RPBE run on diffusion of the interstitial C along the Σ7 (321)[-111] symmetric tilt grain boundary in CsCl-type RuAl (remark: not checked against measurements) finished: point-defect segregation energy from bulk RuAl (negative if exothermic) = -1.15 eV